Computed values

a-InGaZnO4 at a low density of 5.24 g/cm³, Zn atom (bonded to 4 O at 1.87 to 2.24 Å), quenched sample no. 1, free of defects by LAK on r²SCAN geometries (remark: such values missed their lab check; a learned potential made the glass) -> C_Q(⁶⁷Zn) 30.3 MHz